Computed values

Calculations on Ag$_2$LaSrP$_2$ [P-3m1] with PET-MAD-S 1.6 (machine-learned potential) yield a formation energy per atom of -0.90 eV atom⁻¹.